amorphous InGaZnO4 with a surface OH density of 6.9 nm⁻², C atom (bonded to 3 H and Al; C-Al 1.95 Å) of intact adsorbed AlMe2Cl, θ = 0.86 nm⁻²
functional: r2SCAN+rVV10
remark: one small patch, and a learned potential made the glass; the surface is metastable, as it has a lower form; a bond of the surface opens
bond length d(C-H): 1.09 Å
Δz above the uppermost heavy atom of the adsorbate-free surface: 3.2 Å

an O vacancy in amorphous In-Zn oxide (In:Zn = 2:1), 168-atom sample no. 7
functional: HSE06
remark: a learned potential made the glass; not checked against measurements; the RPA puts such levels lower in energy
EC − ε(+2/0) with each charge state at its lowest-energy site: -0.47 eV

dissociative (e,2e) reaction of gas-phase CH2FCH2 leading to neutral C2H4 and the F⁺ ion, parent molecule: 2-fluoroethyl radical
functional: ωB97M-V//ωB97X-D3(BJ)
remark: not checked against measurements
minimum energy thermochemically required for the reaction at 0 K: 19.45 eV

[Ni(HO2)3(H2O)3]- (solvent: water), octahedral, triplet, ligand bound by 3 O, protonated at O ×3; ligand, in any protonation state: peroxide
functional: B3LYP-D4/C-PCM with 12 explicit outer waters
average Ni–O(ligand) bond length: 2.083 Å
average Ni–OH₂ bond length: 2.124 Å
total number of HBs donated to the outer solvating waters: 6
number of solute–outer water hydrogen bonds with the solute as acceptor: 10

F-atom loss on electron ionization of gaseous PtF4 (products: PtF3⁺ + F + 2 e⁻)
functional: r2SCAN-D4//ωB97X-D3(BJ)
remark: not checked against measurements; a ground state's spin is unsure
minimum energy thermochemically required for the reaction at 0 K: 14.75 eV

clean Co(0001), reaction BuPO3H2 → C4H10O3P* + H* (by C-H scission; BuPO3H2 = butylphosphonic acid), 1.47 nm² supercell, gas pressure 10 Pa
functional: transition-state theory on optB88-vdW//r2SCAN+rVV10
remark: r2SCAN+rVV10 missed its lab check on sticking probabilities; with estimated vibrations
log10 of the rate constant from the adsorbed state in s⁻¹ at 250 °C: 5.0

gaseous Sn(SH)3⁺, singlet, cation of: tris(sulfanyl)tin
functional: ωB97X-D3(BJ)
tin–sulfur distance (centre to ligand): 2.302 Å
S-Sn-S bond angle: 120 degrees

orthorhombic TiSi2 (space group Fddd, No. 70), Hf at the Ti position (Hf_Ti), rich conditions defined by equilibrium with the elemental solids or by vacancy formation energies falling to zero, other intermetallic or compound phases disregarded
functional: r2SCAN
remark: not checked against measurements
dissolution energy of Hf from bulk Hf (Ti-rich): 0.37 eV
dissolution energy of Hf from bulk Hf (Si-rich): -1.21 eV

2H-MoSe2, S at the Se position (S_Se)
functional: HSE06
single stable charge state of the dopant: 0.00 e

hydroxyl-covered monoclinic HfO2(-111) with OH densities of 2.3 nm⁻² (terminal) and 2.3 nm⁻² (bridging), N atom (in C9H17HfN2O3; bonded to 2 C and Hf, and to Hf of the surface; one of 2 alike) of the adsorbed product of the step O-Hf(C5H5)(NMe2)2* + O3 → O-Hf(C5H5)(NMe2)(NMeCH2-OOOH)* (earlier: HfCp(NMe2)3 binds at O-H and loses NMe2 as HNMe2), θ = 0.76 nm⁻²
functional: r2SCAN+rVV10
remark: the product may have lower forms
bond length d(N-C): 1.47 Å
bond length d(N-Hf): 2.20 Å
N–Hf(surf) bond length: 2.38 Å
Δz above the uppermost heavy atom of the adsorbate-free surface: 0.6 Å

CH3F adsorbed on OH-terminated amorphous SiO2 (4.1 OH nm⁻²), molecular adsorbate, areal density 0.69 nm⁻²
functional: r2SCAN+rVV10
remark: this method missed its lab check; one small patch, and a learned potential made the glass; the surface is metastable, as it has a lower form
adsorption energy, defined as E(adsorbate/surface) − E(surface) − E(free adsorbate): -0.53 eV

amorphous In-Ga-O with In:Ga = 1:2, O atom (bonded to 1 In and 2 Ga; 2.82 Å from the defect) at an O vacancy holding one H (charge +1; as H on metal; the missing O was bonded to 1 In and 3 Ga; nearest metals Ga at 2.1 Å, Ga at 2.1 Å, In at 2.2 Å, Ga at 2.4 Å and Ga at 3.2 Å)
functional: r2SCAN
remark: not checked against measurements; a learned potential made the glass; without the cell's charged background, about 0.2 eV higher per unit of positive charge; with the core hole its sign may differ
ΔEB(O 1s, initial state) with respect to the pristine-film O average: 0.48 eV
O 1s binding energy shift in the initial-state approximation, relative to the same atom without the defect: 0.01 eV

bare Rh(111), Zr atom (bonded to 3 N and 5 C) of intact adsorbed ZrCp(NMe2)3, coverage 1.01 per nm²
functional: r2SCAN ΔSCF on r2SCAN+rVV10 geometries
remark: its lab check passed, but had no case like this; its calibration, in a metal, may not carry over; less sure for a transition metal in a compound
binding energy Eb of the zirconium 3d5/2 level with respect to the Fermi energy after calibration to one experimental line: 180.61 eV

reaction Al(C2H5)3* → Al(C2H5)2* + C2H5* on Al-terminated RuAl(100) precovered with 4.7 C2H5 per nm², 1.07 nm² surface supercell
functional: rev-vdW-DF2
remark: this method missed its lab check on clean surfaces' barriers; the barrier may be too high, as the path starts above the reactants' lowest state; the layer rearranges into a higher form than its reference, and a lower one may exist; it binds differently on the clean surface
transition-state destabilisation relative to the clean surface, both energies referenced to the gas (positive = less stable): 1.80 eV

H-transfer step from adsorbed SiH2Cl2 to the Mo(110) surface, SiH2Cl2* → SiHCl2* + H*
functional: rev-vdW-DF2
remark: this method missed its lab check; it probably has a faster way to split; further bonds break past the saddle
energy barrier for the surface reaction from the adsorbed initial state: 0.02 eV
transition-state energy referenced to the vapour-phase reactant: -2.55 eV

amorphous Al2O3 with 7.2 OH per nm², SiCl4 adsorbed, 1.11 nm² cell, gas at 10 Pa
functional: transition-state theory on optB88-vdW//r2SCAN+rVV10
remark: not checked against measurements; includes a surface proton's move; one patch of a glass that a learned potential made; the slab has a lower form
log10 of the equilibrium site occupancy (fraction of sites) by the intact molecule at 250 °C, neglecting reactions: -5.8

[Zn(C2H4NO2)2(H2O)2]⁰(aq), octahedral, singlet, ligand bound by 2 amine N and 2 carboxyl O; ligand, in any protonation state: glycinate
functional: ωB97M-V/SMD//B3LYP-D4 with no outer waters
E(HOMO): -9.672 eV
lowest virtual orbital energy εL (possibly a diffuse state): 0.548 eV
continuum solvation energy: -251.1 kJ mol⁻¹
molecular dipole moment: 20.67 D

surface dissociation step SiCl3CH3* + * → SiCl2CH3* + Cl* on Co/Si-terminated CoSi(100)
functional: r2SCAN+rVV10//rev-vdW-DF2
remark: the same calculation in rev-vdW-DF2 missed its lab check; an adsorbed state has a lower form, perhaps behind a barrier; DFT didn't follow the whole path; the slab's lower magnetic state isn't used
energy barrier for the surface reaction from the adsorbed initial state: 0.35 eV

amorphous In-Ga-Zn oxide (In:Ga:Zn = 1:1:2), Ga atom (with a share of the trapped electrons; neighbours O at 1.88, 1.92 and 1.92 Å; nearest metal Ga at 2.56 Å; 1.55 Å from the defect) at an O vacancy (charge 0; the missing O was bonded to 1 In and 2 Ga; nearest metals Ga at 1.5 Å, Ga at 1.6 Å, In at 2.3 Å, Zn at 3.1 Å and Ga at 3.4 Å)
functional: HSE06 on r2SCAN geometries
remark: such values missed their lab check; a learned potential made the glass
⁷¹Ga quadrupolar coupling constant C_Q: -18.6 MHz
quadrupolar asymmetry: 0.57

CH2CH2CH2CH2CH ring adsorbed on the silicon-terminated (10-11) face of hexagonal MoSi2
functional: rev-vdW-DF2
remark: this method missed its lab check
E_f (vs. CH4(g), H2(g)): 3.13 eV

single gas-phase pair of neutral Al and P atoms, lowest state found, E(AB) − E(A) − E(B)
functional: scalar-relativistic r2SCAN
remark: not checked against measurements
V(r = 0.9 Å): 75.70 eV
V(r = 1 Å): 51.31 eV
V(r = 1.1 Å): 35.22 eV
V(r = 1.2 Å): 23.96 eV
V(r = 1.3 Å): 15.76 eV
V(r = 1.4 Å): 9.766 eV

HF-assisted reaction of H2O with SiH(SiH3)2-H (Si cluster model) that breaks the Si–H bond in aqueous solution, explicit solvation by 3 further H2O, 1 mol dm⁻³ etchant, by an associative mechanism
functional: LC-ωPBE-D3(BJ)/SMD//B3LYP-D4
remark: this method missed its lab check
Gibbs free energy of the reactant complex relative to the separated reactants at 25 °C: 30.8 kJ mol⁻¹
free energy of TS1 (Si–O formation with H transfer) relative to the isolated reactants at 25 °C: 131.7 kJ mol⁻¹
free energy of the adduct intermediate relative to the isolated reactants at 25 °C: 127.2 kJ mol⁻¹
Gibbs energy ΔG of the post-reactive complex relative to the reactants at infinite separation (25 °C): -14.2 kJ mol⁻¹

wurtzite-type AlN with scandium substituted on 33.3% of the cation sites, (0001)-oriented film at -2% biaxial strain, single Al32Sc16N48 special quasirandom structure
functional: LDA
remark: the same calculation in r2SCAN+rVV10 missed its lab check
ε∞,⊥: 5.34
ε∞ parallel to c: 5.59

β-Si3N4, C at the Si position (C_Si), charge +1, spin 1/2, about Cs symmetry, nucleus: Si with 4 N at 1.73 Å, 1.73 Å from the atom with the most spin
functional: DD-PBE0 on HSE06 geometries
remark: the isotropic part lacks core polarization
isotropic part of the ²⁹Si hyperfine tensor: 31.9 MHz
²⁹Si anisotropic HFCC A_aniso (A∥ = A_iso + 2A_aniso): 0.52 MHz